rev-vdW-DF2//r²SCAN+rVV10 gives the ligand transfer F* + TiCl4 → Cl* + TiFCl3, which hands Cl to a top Sc atom (originally bonded to 5 F; already with 1 Cl in place of as many F) on ScF3(100) at its fivefold site (1.62 nm² cell) (remark: r2SCAN+rVV10 missed its lab check on barriers; a higher saddle may lie on the way; a lower path may exist; other bonds change too; the products lie above the transition state; the saddle covers only part of the step) an energy barrier from the adsorbed state of 0.10 eV, a ΔE_TS (relative to the separated reactants) of -0.82 eV and a maximum energy climb along the path through desorption, from any state to a later one of 1.24 eV.
r²SCAN molecular dynamics gives the recoil ejection of SiH from the surface of Si0.5Ge0.5(100)-(2×1) with one H on each dimer atom, then O added at 0.8 per nm² (kick along the outward normal to the group SiH as a whole, which has 1 Si-Si, 1 Si-Ge and 1 Si-O bonds to the surface and whose Si lies 1.38 Å below the highest atom, 1.22 nm² cell at 0 K, one trajectory after a recoil of 11.85 eV) a magnetic moment summed over the atomic spheres of the SiH at 6.12 fs of 0.00 μ_B, a magnetic moment summed over the atomic spheres of the SiH at 12.2 fs of 0.00 μ_B, a magnetic moment summed over the atomic spheres of the SiH at 20.71 fs of 0.19 μ_B, a magnetic moment summed over the atomic spheres of the SiH at 29.8 fs of 0.08 μ_B, a magnetic moment summed over the atomic spheres of the SiH at 42.01 fs of 0.09 μ_B and a magnetic moment summed over the atomic spheres of the SiH at 57.04 fs of 0.20 μ_B.
HSE gives interstitial B in galena (PbS) [Fm-3m] (remark: a lower state may be missing; spin-orbit coupling matters here, and is left out; this method missed its lab check) a transition level (1+/3+) above E_v of 0.78 eV and a transition level (1+/3+) below E_c of 0.03 eV.
optB86b-vdW on r²SCAN geometries gives dissolved V in MoN [Pnma] (rich limits set by the pure elements or spontaneous vacancies, ignoring other compounds) (remark: the same calculation in r2SCAN missed its lab check; the perfect host can distort, which makes this less sure; this route is in doubt) an equilibrium E_a for Mo-vacancy-assisted diffusion from the ground-state site, Mo-rich of 3.62 eV and an activation energy for Mo-vacancy-mediated diffusion at equilibrium under N-rich conditions, referenced to the most stable site of 2.55 eV.
HSE gives a rhenium substitutional on silicon in 4H-carborundum (4H polytype, charge +1, spin 1, on the quasi-cubic site of Si, about C3v symmetry, nucleus: Si with 4 C at 1.87 to 1.91 Å, 3.09 Å from the atom with the most spin, mean of 3 alike) a spin density integrated over the atom's Voronoi cell of 0.022 electrons, an integrated s spin density inside the atomic PAW sphere of 0.006 electrons, a N_p↑ − N_p↓ in the atom's PAW sphere of 0.012 electrons and a d-projected spin magnetization within the atom's PAW sphere of 0.001 electrons.
r²SCAN gives a Ga atom (bonded to 5 O; to 4 O without the defect; 3.60 Å from the defect) at an O vacancy holding one H (charge -1; as H on metal; the missing O was bonded to 3 In and 1 Ga; nearest metals Ga at 1.5 Å, In at 2.4 Å, In at 2.4 Å, In at 2.5 Å and Ga at 3.6 Å) in amorphous In-Ga oxide (In:Ga = 1:1) (remark: not checked against measurements; a learned potential made the glass; it may ionize in a larger cell; metals trap two of the electrons, and in HSE06 such forms are almost never as stable as charge +1; without the cell's charged background, about 0.2 eV higher per unit of positive charge; with the core hole its sign may differ) an initial-state Ga 1s binding energy relative to the average for gallium in the defect-free film of 0.11 eV and a change in the atom's initial-state Ga 1s binding energy on introducing the defect of -0.36 eV.
r²SCAN+rVV10 predicts that O3 adsorbed on diamond(111), with one H on each top C atom (coverage 1.14 per nm², intact) (remark: the gap nearly closes, so it's sensitive to the cell and method) has a minimum nonbonded O(ads)···H(surf) distance of 2.33 Å and a largest change in O–O bond distance upon adsorption of 0.038 Å.
HSE06 ΔSCF on r²SCAN geometries predicts that interstitial Ti in wurtzite GaN [P63mc] (charge +4, atom: Ga with 4 N at 1.83 to 2.25 Å, 1 Ti at 2.58 Å and 1 Ga at 2.64 Å, 2.6 Å from the defect) (remark: such values missed their lab check, which had only other elements) has a ΔBE(Ga 2p) vs. defect-free bulk of 2.42 eV.
r²SCAN+rVV10 predicts that the reaction O-H* + O-Ta(NMe2)4* → (O)2Ta(NMe2)3* + HNMe2 (later ligand exchange; following O-H* + Ta(NMe2)5 → O-Ta(NMe2)4* + HNMe2; the grafted Ta is bonded to two O of the surface) on monoclinic ZrO2(001) hydroxylated to 7.5 bridging OH/nm² (cell area 1.07 nm²) has a ΔZPE‡ of -0.08 eV.
r²SCAN ΔSCF on r²SCAN+rVV10 geometries predicts that an N atom (in C11H24N3Zr; bonded to 2 C and Zr, and to Hf of the surface) of reacted ZrCp(NMe2)3 (turned into C11H24N3Zr (with H from the slab, on Hf and O)) on hydroxylated (001) surface of monoclinic HfO2 with 7.6 bridging OH groups per nm² (0.95 nm⁻² coverage) (remark: not checked against measurements; other products may be lower) has a N 1s core-level shift (CLS) vs. gas-phase CpZr(NMe2)3 N bonded to 2 C and Zr, mean of 3 alike atoms of 0.16 eV, an initial-state part of the N 1s shift (relative to N bonded to 2 C and Zr in gaseous ZrCp(NMe2)3, a mean over 3 such atoms) of 1.20 eV and a final-state (screening) part of the N 1s shift (relative to N bonded to 2 C and Zr in gaseous ZrCp(NMe2)3, a mean over 3 such atoms) of -1.04 eV.
r²SCAN+rVV10 on rescaled PBEsol geometries predicts that cleavage along a (0001) plane doped with Ir at Co sites in cobalt metal [P6_3/mmc, No. 194] (Ir coverage 4.78 atoms nm⁻² or 1 per 4 primitive 1×1 cells, no net cell charge, cleavage through a 1.98 Å interlayer gap) (remark: not checked against measurements) has a change in rigid work of separation per Ir atom relative to the pure crystal of -0.18 eV, a σ_max of the rigid traction–separation curve (estimated at the PBEsol peak position) of 35.7 GPa and a relative change in cohesive strength vs. the pure crystal (estimated at the separation where the PBEsol traction peaks) of -3.2 %.
harmonic transition-state theory on rev-vdW-DF2 gives the reaction Ru(Me-amd)2(CO)2* → Ru(Me-amd)2(CO)* + CO* on Ru(0001) precovered with 5.0 CH3 per nm² (1.59 nm² cell, Me-amd: N,N'-dimethylacetamidinate) (remark: this method missed its lab check on clean surfaces' barriers; may be too fast, as any rise to the separated fragments isn't counted) a log10 k_fwd (s⁻¹) at 200 °C of 7.3, a log10 k_fwd (s⁻¹) at 300 °C of 8.4 and a log10 k_fwd (s⁻¹) at 400 °C of 9.3.
binary-encounter-Bethe (BEB) theory on Hartree-Fock orbitals with an ωB97M-V threshold predicts that gaseous CdMe2 (name: dimethylcadmium) (remark: this method missed its lab check; its ionization threshold is unsure) has a maximum total electron-impact ionization cross section of 10.5 Å².
TASK gives C_Si + F near the 4H-SiC/SiO2 interface (polar faces) (0.8 Å from the SiO2/4H-SiC(0001) Si-face interface (interface 1), on the 4H-SiC side) (remark: one site in one model; the same calculation in HSE06 missed its lab check) a Fermi level above the 4H-SiC VBM at which charge states +1 and 0 have equal formation energy of 0.89 eV.
RPBE//rev-vdW-DF2 predicts that the reaction AlH(MeCp)* → AlH* + (MeCp)* on Al-terminated D023-ZrAl3(110) has an energy barrier for the surface reaction from the adsorbed initial state of 0.51 eV.
PBEsol on r²SCAN geometries gives substitutional Ga on the Ti site in amorphous TiSi (average over sites) (remark: not checked against measurements; a learned potential made the glass) a formation energy of the substitutional atom, bulk Ga and Ti references of 1.20 eV.